Computed values

We ran Boltzmann equation in r²SCAN, with Zn's mass set to 24.3 on MgZnBe2S4 (space group I-4) (temperature: 300, grain: 20, mass of: Zn, mass: 24.3) and found that its mean phonon thermal conductivity κ$_{ph}$ for 20 nm grains at 300 K from the Boltzmann transport equation with r2SCAN force constants and an altered mass for one atomic species is 6.25 W/mK. When ordered BeGe$_{0.5}$Si$_{0.5}$N$_2$ (space group Pmn2$_1$, No. 31) (temperature: 300, grain: 20, mass of: Si, mass: 72.6) is calculated with Boltzmann equation in r²SCAN, with Si's mass set to 72.6, the mean phonon thermal conductivity κ$_{ph}$ for 20 nm grains at 300 K from the Boltzmann transport equation with r2SCAN force constants and an altered mass for one atomic species is 13.50 W/mK. We ran Boltzmann equation in r²SCAN, with Mg's mass set to 65.4 on MgBe$_2$S$_3$ (space group I$\bar{4}$m2, No. 119) (temperature: 300, grain: 20, mass of: Mg, mass: 65.4) and found that its mean phonon thermal conductivity κ$_{ph}$ for 20 nm grains at 300 K from the Boltzmann transport equation with r2SCAN force constants and an altered mass for one atomic species is 6.26 W/mK. We ran Boltzmann equation in r²SCAN+rVV10, with O's mass set to 21.1 on bromellite (beryllium oxide) (temperature: 300, grain: 20, mass of: O, mass: 21.1) and found that its mean phonon thermal conductivity κ$_{ph}$ for 20 nm grains at 300 K from the Boltzmann transport equation with r2SCAN force constants and an altered mass for one atomic species is 49.65 W/mK.